| crystal | space group | method | remark | mixing enthalpy with respect to P1 V<sub>9</sub>Se<sub>8</sub> and P1 V<sub>9</sub>Te<sub>8</sub> [meV/atom] |
|---|---|---|---|---|
| V9Te5Se3 | P1 | MACE-MPA-0 (machine-learned potential) | doubtful: the cells may differ in a second way, such as a distortion that only some of them made, so their differences needn't come from the stated change | 14.57 |